Compound; Case; Functional; Remark; Incorporation energy of the added O relative to O2 at 0 K, uncorrected [eV]
a shorted capacitor of polar (Pca21) Hf0.5Zr0.5O2 (001) between Mo(110) electrodes; 8 cation planes thick, ordered alloy, bcc Mo strained to fit the film, abrupt single-domain model, polarization counted from cubic fluorite, polarized from bottom to top, with one added O atom between cation planes 2 and 3 from the bottom, one per 79 Å², neutral cell; PBEsol on r2SCAN+rVV10 geometries; not checked against measurements; 1.22